Calculated properties

r²SCAN run on monoclinic hafnium oxide, complex formed by a nitrogen substitutional on oxygen and copper at an interstitial site finished: E_bind for (N_O–Cu_i)^4+ formed from N_O^2+ + Cu_i^2+ (> 0 is attractive) = -0.34 eV, E_bind for (N_O–Cu_i)^2+ formed from N_O^0 + Cu_i^2+ (> 0 is attractive) = 0.98 eV, E_bind for (N_O–Cu_i)^1+ formed from N_O^1- + Cu_i^2+ (> 0 is attractive) = 0.68 eV, E_bind for (N_O–Cu_i)^0 formed from N_O^1- + Cu_i^1+ (> 0 is attractive) = 0.84 eV